[rev-vdW-DF2] SiH2Cl2 adsorbed on bare Nb(110), coverage 0.81 per nm², intact (remark: at best metastable, as a reacted form is lower in r2SCAN+rVV10): shortest bond from adsorbate Si to surface Nb = 2.53 angstrom